Zr2InAuO6 (space group Pmm2, #25); SevenNet-0 (machine-learned potential); volume: 14.2 Å³/atom
TiHfPb2O6 (space group I4/m, #87), +1.5% uniaxial deformation along [100]; MACE-MPA-0 (machine-learned potential); volume: 13.4 Å³/atom